DFT results

the reaction MoOI3* → MoOI2* + I* on Mo(110) precovered with 14.3 Si per nm², 1.12 nm² cell by harmonic transition-state theory on r²SCAN+rVV10//rev-vdW-DF2 (remark: the same calculation in rev-vdW-DF2 missed its lab check on clean surfaces' barriers) -> log10(k_f/s⁻¹) at 200 °C 6.7, log10(k_f/s⁻¹) at 300 °C 7.7, log10(k_f/s⁻¹) at 400 °C 8.3
reaction Ru(C6H6)(tmm)(g) + 17/6 chd(g) → Ru(s) + 23/6 C6H6(g) + 2 C2H4(g) + 11/6 H2(g), chd: 1,3-cyclohexadiene, tmm: trimethylenemethane by RPBE//rev-vdW-DF2 (remark: this method missed its lab check, putting depositions too far uphill) -> electronic contribution to the reaction energy -2.29 eV, Δ_rG at 200 °C, p_i = 1 bar for every gas -5.22 eV, Δ_rG at 300 °C, p_i = 1 bar for every gas -5.74 eV, Δ_rG at 400 °C, p_i = 1 bar for every gas -6.25 eV
hexafluorobutadiene adsorbed on fluorinated monoclinic HfO2(001), with 7.6 bridging F per nm², coverage 0.95 per nm², reacted: split into C4F5 (on Hf and O) and F (on Hf), 1 C-F bond opened by HSE06-D3//r²SCAN+rVV10 (remark: not checked against measurements; one of several forms of this termination; the surface is metastable, as it has a lower form; other products may be lower) -> reactive adsorption energy relative to the gas-phase molecule (negative = exothermic) -2.02 eV
rs-Al0.75Sc0.25N with 6.25% Ge and 2.08% charge-compensating vacancies on the cation sites, cell and ions relaxed to zero stress, single Al32Sc12Ge3N48 SQS cell by DFT-LDA (remark: the same calculation in r2SCAN+rVV10 missed its lab check) -> energy relative to the wurtzite-type (B4) structure 77.3 meV per formula unit
gaseous AlClI⁺, singlet, cation of: chloroiodoaluminium by ωB97X-D3(BJ) -> harmonic frequency 1 of 4 (lowest to highest) 120 cm^-1, harmonic frequency 2 of 4 (lowest to highest) 121 cm^-1, harmonic frequency 3 of 4 (lowest to highest) 295 cm^-1, harmonic frequency 4 of 4 (lowest to highest) 735 cm^-1
bare W(110) versus amorphous Si3N4 with 4.3 NH2 and 4.3 NH per nm², initial uptake of dimethylbis(methylcyclopentadienyl)hafnium with no inhibitor, partial pressure of the precursor: 10 Pa by transition-state theory on r²SCAN+rVV10 (no better than guessing on published processes) (remark: this method missed its lab check on sticking probabilities; first steps on ideal surfaces, not a film's selectivity; one patch of a glass that a learned potential made; the slab has a lower form; this approach missed its lab check on selectivity; uptake on W(110) may be too high) -> base-10 logarithm of the uptake rate on W(110) relative to Si3N4 at 150 °C 9.1, base-10 logarithm of the uptake rate on W(110) relative to Si3N4 at 250 °C 8.7, base-10 logarithm of the uptake rate on W(110) relative to Si3N4 at 350 °C 8.4
β-Si3N4 in P63/m, vacancy of N next to a vacancy of Si, charge -3, on the N site with 3 Si at 1.73 Å, atom: N with 2 Si at 1.61 to 1.62 Å, 1.9 Å from the defect by r²SCAN (remark: the vacancy's electrons may be shared out unevenly) -> N Bader charge q (ground state) -2.21 e, shift in the QTAIM atomic charge of N from its value in the defect-free crystal 0.10 e
NaCl-type MgO with 2 Be substituted for Mg per 16 formula units, one quasi-random cell, (111) film at 0% biaxial strain, space group Cm by r²SCAN+rVV10 (remark: not checked against measurements) -> energy of the strained cell relative to the stress-free cell 0.0 meV per formula unit, in-plane stress (σ_xx + σ_yy)/2 (tensile positive) 0.0 GPa
interstitial O in amorphous InGaZnO4, at a site where it rests at charge 0 as a peroxide ion, with O bonded to In at 2.16 Å, In at 2.40 Å, and O bonded to Ga at 1.86 Å, In at 2.24 Å, Fermi level at the conduction band minimum, against ½O2 by r²SCAN (remark: a learned potential made the glass; not checked against measurements, and a related check on crystals missed; a single hole may be bound too weakly; one site in one model) -> formation energy of the defect in the -1 charge state -0.41 eV
the reaction SiIN(C(CH3)(NCH3))(CH3)* → Me-amd* + SiI* on Co/Si-terminated CoSi(100), Me-amd: N,N'-dimethylacetamidinate by RPBE//rev-vdW-DF2 (remark: an adsorbate has partly split; close to its periodic image, so may depend on the cell's size) -> activation barrier relative to the adsorbed reactant 0.31 eV
bare silicon (001) wafer surface, 2×1 reconstructed, reaction NH3(g) → NH2* + H* (dissociative adsorption) at neighbouring atoms of two dimers in one row (bare Si and bare Si), lateral cell area of 2.36 nm² by rev-vdW-DF2//r²SCAN+rVV10 (remark: not checked against measurements) -> E_ads before reaction (negative = bound) -1.47 eV
amorphous SiO2 of ordinary density, built by bond switching, reaction Si-O + NH3 → Si-NH2 + H-O of one molecule with one Si-O bond, at one 1.63 Å bond picked for a low transition state, with the attacked Si bonded to 4 O, and the leaving O to 2 Si at an angle of 133° to the bond, before the molecule comes by r²SCAN+rVV10 (remark: the glass is a bond-switching model) -> net Bader charge of the silicon atom under attack 3.26 e, Bader charge of the leaving oxygen -1.63 e
3C-SiC (F-43m) with N on 0.926% of the C sites (4.5×10²⁰ cm⁻³), periodic array of neutral dopants, at the undoped r2SCAN lattice, no spin-orbit coupling by r²SCAN (remark: the same calculation in HSE06 missed its lab check) -> calculated E_g(charged) − E_g(neutral) for the undoped host with as many extra electrons in jellium -0.004 eV, optical effective mass m*_opt of the dopant-free host with as many extra electrons and a uniform neutralizing background 0.326 mₑ, bare plasma frequency ω_p of the dopant-free host with equally many electrons in jellium 1.38 eV
cubic boron nitride, yttrium substituting for boron, electrically neutral by HSE (remark: from a small supercell, whose images affect the defect strongly) -> Y-N bond length (4 nearest N atoms) 1.96 angstrom, radial force constant k_r between Y and each of its 4 nearest N neighbours 27.8 eV/Å²
dissociative electron attachment to gas-phase SiF4(THF) yielding SiF4⁻ and tetrahydrofuran, thf: tetrahydrofuran by PBE0-D3(BJ)//ωB97X-D3(BJ) (remark: not checked against measurements) -> thermochemical reaction threshold ΔE(0 K) 0.44 eV
bcc tungsten (77-2)/(1 1 10) grain boundary (Σ3, asymmetric tilt about [1-10]) by LAK + Landauer transport (remark: the same calculation in r2SCAN missed its lab check) -> areal resistance 2.01 fΩ m², ⟨R⟩ for electrons impinging from the (77-2) grain 58.1 %, ⟨R⟩ for electrons impinging from the (1 1 10) grain 61.8 %, conductance per area from the Landauer formula 0.2978 ×10¹⁵ S/m²
single H atom inserted into amorphous WN, in one cell, at the highest saddle of the easiest endless path, with nearby atoms N 1.27, N 1.33, W 2.01, W 2.25, W 2.52 Å away, without zero-point energy by PBEsol on rescaled r²SCAN geometries (remark: not checked against measurements; for H in metallic glasses such barriers are mostly above the measured ones; a learned potential made the glass) -> activation energy Q_p for permeation from gaseous H2 on a per-atom basis 1.01 eV, E_a,diff 1.44 eV
Mo in place of Si at the MoSi2(110) (tetragonal) / TiN(111) (Ti-terminated) coincidence interface, 1 antisite/0.71 nm², 4:9 surface-cell match, twist angle 0.1°, strain in TiN of 0.9% and 0.6% by GGA-PBEsol (remark: the same calculation in r2SCAN missed its lab check; an idealized interface, with no sites tried inside the TiN; the conductor would break within itself first) -> Rice–Wang change in the work of separation per antisite atom on the TiN fracture surface (negative if embrittling) 2.21 eV
the gas-phase dissociative ionization e⁻ + GeF2Br2 → GeF2Br + Br⁺ + 2 e⁻ by PBE0-D3(BJ)//ωB97X-D3(BJ) (remark: not checked against measurements) -> thermochemical reaction threshold ΔE(0 K) 14.98 eV
isolated neutral Zr–In atom pair, state: lowest found, energy reference: free atoms by scalar-relativistic Hartree-Fock (remark: not checked against measurements) -> interatomic potential at 2.2 Å 2.173 eV, interatomic potential at 2.4 Å 0.471 eV, interatomic potential at 2.6 Å -0.271 eV
polar orthorhombic (Pca21) Hf0.5Zr0.5O2 with Gd on 6.25% of the cation sites and compensating vacancies on 1.56% of the O sites, (111) epitaxial film, biaxial strain of +3%, alloy modelled by one Hf15Zr15Gd2O63 SQS, spatially uniform switching by oxygen transit through the metal planes, via Pbcm by r²SCAN (remark: not checked against measurements) -> ferroelectric switching barrier 177.3 meV per formula unit, energy difference between the reversed and initial states at fixed dopant positions -4.5 meV per formula unit, spontaneous polarization P_s (half the switched charge along c) 76.5 μC cm⁻²
the reaction RhHCl2* → RhCl2* + H* on Rh(111) by optB88-vdW//rev-vdW-DF2 (remark: the same calculation in rev-vdW-DF2 missed its lab check) -> activation barrier relative to the adsorbed reactant 0.01 eV
gas-phase reaction B(SH)3 → B(SH)2 + SH by ωB97M(2)//PBE0-D3(BJ) (remark: not checked against measurements) -> bond dissociation energy at 298 K (as an enthalpy) 425.8 kJ/mol
anatase TiO2 (001) (bulk I41/amd, free-standing slab, 4 cation layers), unpassivated by one-shot HSE06 on r²SCAN+rVV10 orbitals and geometries (remark: not checked against measurements; one-shot gaps come out too wide in this compound; the k-mesh can miss a band edge) -> EA (bulk band edge, mean of both faces) 3.88 eV
rutile tin dioxide in P42/mnm, iron substituting for tin, orientation-averaged, defect charge +1, spin moment 3 μ_B, concentration 1·10²⁰ cm⁻³, neglecting scattering by free electrons and holes by HSE06 (partly with r²SCAN force constants) + T-matrix and Boltzmann transport (remark: the same calculation in r2SCAN missed its lab check on dopants that give free carriers; leaves out scattering by the defect's spin or reorientation; the change in the bonds probably reaches beyond the atoms calculated) -> lattice thermal conductivity at room temperature with defect scattering from the mass difference only 43.4 W/mK
Si(001)/SiO2/HfO2 stack, Si atom (bonded to 3 O at 1.63 to 1.65 Å and 1 Si at 2.41 Å; 1.3 Å from the defect's centre; 2.7 Å into the amorphous SiO2 from the Si/SiO2 interface at the channel's upper face) at an O vacancy (charge 0; 2.7 Å into the amorphous SiO2 from the SiO2/HfO2 interface nearest the channel's upper face) in a stack by r²SCAN ΔSCF on HSE06 geometries (remark: atoms' shifts narrowly missed their lab check; one small model of the interface; the frozen core made Si's shifts 12% too large in test molecules) -> Si 2p CLS vs. the same atom with the defect absent -0.64 eV
aqueous Y-O scission with H3PO4 as the etching species (Y(OH)2(H2O)-OY(OH)2(H2O) cluster for Y2O3), plus 3 explicit H2O, etchant conc. 1 M, route beginning with attachment of the incoming group to the metal by LC-ωPBE-D3(BJ)/SMD//B3LYP-D4 (remark: this method missed its lab check; includes the metal's uptake of water; the metal may hold too few waters; forms with a further bridge, which can be much lower, were left out) -> Gibbs free energy of the reactant complex relative to the separated reactants at 25 °C -114.9 kJ/mol, G(first intermediate) − G(separated reactants) at 25 °C (intermediate with the bond intact and a new non-water group on the metal) -138.7 kJ/mol, second-intermediate free energy referenced to the free reactants (bond not yet broken, entering group other than water bonded to the metal, 25 °C) -147.3 kJ/mol, G_rel of the 3rd TS (Y-O bond-forming step, T = 25 °C, zero at separated reactants) -129.1 kJ/mol, Gibbs energy ΔG at 25 °C of the third intermediate referenced to the separated reactants (uncleaved bond, new ligand other than water at the metal centre) -134.7 kJ/mol, G(TS4) − G(separated reactants) for H transfer at 25 °C -134.6 kJ/mol
gallium zinc oxide (amorphous, 1 Ga per 1 Zn), O atom (neighbours Ga at 1.86 Å (which has 4 O), Ga at 1.86 Å (3 O), Zn at 2.00 Å (4 O); 2.9 Å from the defect) at an O vacancy (charge +1; the missing O was bonded to 2 Ga and 1 Zn; nearest metals Ga at 1.7 Å, Ga at 1.9 Å, Zn at 2.6 Å, Zn at 2.8 Å and Ga at 3.3 Å) by r²SCAN (remark: not checked against measurements; a learned potential made the glass; it may ionize in a larger cell; this form is never the stable one in HSE06) -> ¹⁷O isotropic hyperfine coupling constant -80.0 MHz, principal ¹⁷O HFCC (smallest in magnitude) -65.0 MHz, ¹⁷O hyperfine principal value (intermediate in magnitude) -66.0 MHz, ¹⁷O hyperfine principal value (largest in magnitude) -108 MHz
gas-phase reaction HfCpCl3 + Si(OCH3)(OSiH3)3 → Hf(CH3O)CpCl2 + SiCl(OSiH3)3, second reactant: a molecular model of a methoxy group; surface modeled: silica by r²SCAN-D4//ωB97X-D3(BJ) (remark: not checked against measurements; another of the model's groups binds in the highest saddle, which may lie too low) -> ΔH‡ (298 K, singlet path, vs. separated reactants) 42.7 kJ/mol
gas-phase reaction Sb(NHMe)3 → SbH(NHMe)2 + HN=CH2 by transition-state theory on ωB97M-V//PBE0-D3(BJ) (remark: not checked against measurements) -> decadic logarithm of k∞ in s⁻¹ at a temperature of 200 °C -10.2, decadic logarithm of k∞ in s⁻¹ at a temperature of 300 °C -6.1, decadic logarithm of k∞ in s⁻¹ at a temperature of 400 °C -3.2
Y in place of Hf at the 180° domain wall on (010) in polar orthorhombic (Pca21) Hf0.5Zr0.5O2, with the tetragonal pattern reversed and the polar layers in register, which is locally Pbca, cations ordered in planes that alternate along c, charge -1, defect at (0, 0, 0) of the non-polar parent's cell, one defect per 53 Å² of wall by PBEsol on r²SCAN+rVV10 geometries (remark: not checked against measurements; uncorrected for its images' field, which can attract the wall) -> domain-wall binding energy of the defect (positive = bound) 0.040 eV, abs(E_domain 1 − E_domain 2) of the defect 0.001 eV
intermediate in the aqueous cleavage of the Si-O bond of Si(OH)2-O in the ring Si(OH)2O(SiH2O)4 (a cluster model of SiO2) by F⁻, 3 further explicit waters, etchant at 1 mol/L, associative path; at this point: adduct by ωB97M-V/SMD//B3LYP-D4 -> Si–O(leaving group) Wiberg bond index 0.53, central Si atomic charge (IAO) 1.90 e, charge of the departing O atom in the intrinsic atomic orbital basis -1.01 e, Wiberg bond index of the newly formed Si–F bond 0.46